When a neutral S antisite on the W site (S_W) in orthorhombic NbWS₄ (#51) (periodic cell with 24 atoms) is calculated with GFN1-xTB (tight binding) (remark: doubtful: the average over energy may be far from the value at the Fermi level itself, and can even change the other way), the electronic density of states near the Fermi level (within about 0.4 eV) is 0.508 states/eV per atom.
When As substituting for C (site 3 of 5) in Si6C5Ge (Cm) (1 in 15) is calculated with PBE+D3, the electronic density of states near the Fermi level (within about 0.4 eV) is 0.161 states/eV per atom.